First-principles data

Within HSE06, monoclinic C₁₂H₁₈Br₂ [P2₁/c] is found to have a calculated band gap Eg of 5.67 eV.